Simulation summary

In5Te2Se2S [R3m], I substituting for S, 1 in 4
functional: PET-OMat-S (machine-learned potential)
energy of substitution: 0.17 eV

Nb4O5 [No. 137], lutetium substituting for niobium (LuNb), 1 in every 16 substituted
functional: rev-vdW-DF2
remark: doubtful: it includes the strain energy of another functional's geometry
energy of substitution: -1.29 eV

AuCu4Sn3 [No. 25], zinc substituting for gold (ZnAu), 1 in every 4 substituted
functional: HSE06 hybrid DFT
energy of substitution: -0.07 eV

Ti5Te4 [No. 87], chlorine substituting for tellurium (ClTe), 1 in every 12 substituted
functional: PET-MAD-S 1.6 (machine-learned potential)
energy of substitution: 0.16 eV

NbMo3Fe8 [No. 156], manganese substituting for iron (MnFe) (site 4 of 4), 1 in every 24 substituted
functional: MACE-MPA-0 (machine-learned potential)
energy of substitution: -0.09 eV

CrMnPd6 [No. 123], antimony substituting for chromium (SbCr), 1 in every 4 substituted
functional: r2SCAN meta-GGA
energy of substitution: -1.26 eV

zinc-blende ZnS, manganese substituting for zinc (MnZn), 1 in every 16 substituted
functional: DFT-LDA
remark: doubtful: it includes the strain energy of another functional's geometry
energy of substitution: 1.46 eV

corundum-type indium oxide [No. 167], gold substituting for indium (AuIn), 1 in every 12 substituted
functional: HSE06 hybrid DFT
energy of substitution: 5.91 eV

Zr4NbAu3 [No. 123], hafnium substituting for niobium (HfNb), 1 in every 4 substituted
functional: DFT (PBEsol)
energy of substitution: 0.03 eV

FeSi2 [Cmce], Zr substituting for Fe (site 2 of 2), 1 in 16
functional: HSE06 hybrid DFT
remark: doubtful: two programs disagree under PBEsol
energy of substitution: 2.82 eV

CaNbPd6 [No. 123], lanthanum substituting for calcium (LaCa), 1 in every 4 substituted
functional: r2SCAN meta-GGA
remark: doubtful
energy of substitution: -0.89 eV

NiTi [No. 62], niobium substituting for titanium (NbTi), 1 in every 16 substituted
functional: DFT (PBEsol)
energy of substitution: 0.60 eV

CrB-type niobium monoboride [No. 63], chlorine substituting for boron (ClB), 1 in every 14 substituted
functional: DFT-LDA
remark: doubtful: it includes the strain energy of another functional's geometry
energy of substitution: 4.60 eV

chalcopyrite silver indium selenide, tungsten substituting for indium (WIn), 1 in every 8 substituted
functional: HSE06 hybrid DFT
energy of substitution: 3.46 eV

InGa2AlP4 [P3m1], Sn substituting for In, 1 in 4
functional: HSE06 hybrid DFT
energy of substitution: 1.54 eV

SrCaPdGa [No. 5], germanium substituting for gallium (GeGa), 1 in every 7 substituted
functional: r2SCAN meta-GGA
energy of substitution: -0.32 eV